First-principles data

1. cubic Sc2Ti6N (Fm-3m, no. 225), -1.5% [001] uniaxial strain: revTPSS near-Fermi-level density of states (DOS, window half-width ≈ 0.2 eV) 1.274 states/eV per atom
2. orthorhombic Ta2Se5 (Cmmm, no. 65): SCAN near-Fermi-level density of states (DOS, window half-width ≈ 0.2 eV) 0.573 states/eV per atom
3. tetragonal FeCo2PdNi4 (P-4m2, no. 115): DFT-PBEsol near-Fermi-level density of states (DOS, window half-width ≈ 0.2 eV) 1.150 states/eV per atom, spin polarization ratio near the Fermi energy -69.17 %, largest atomic spin magnetic moment 2.650 μ_B, MAE (positive for easy axis) -0.022 meV atom⁻¹, Ku -0.317 MJ/m³, μ_orb of the most magnetic element 0.046 μ_B
4. rhombohedral nickel diselenide (NiSe2) (R-3m, no. 166): HSE06+D3(BJ) near-Fermi-level density of states (DOS, window half-width ≈ 0.2 eV) 0.396 states/eV per atom, mean magnitude of the group velocity on the Fermi surface 4.524 10⁵ m/s
5. tetragonal FeNi4Zn3 (P4/mmm, no. 123), (001) biaxial strain, ε∥ = +2%, ε⊥ = 0: DFT-r2SCAN near-Fermi-level density of states (DOS, window half-width ≈ 0.2 eV) 0.491 states/eV per atom, spin polarization ratio near the Fermi energy -36.94 %, largest atomic spin magnetic moment 3.113 μ_B
6. hexagonal LuAuSi (P-6m2, no. 187), +2.25% [0001] uniaxial strain: DFT-HSE06 near-Fermi-level density of states (DOS, window half-width ≈ 0.2 eV) 0.218 states/eV per atom
7. hexagonal Hf2ZnC (P63/mmc, no. 194): DFT (LDA) near-Fermi-level density of states (DOS, window half-width ≈ 0.2 eV) 0.619 states/eV per atom
8. CuIn8 (I4/mmm), at 2 GPa: SCAN+rVV10 near-Fermi-level density of states (DOS, window half-width ≈ 0.2 eV) 0.372 states/eV per atom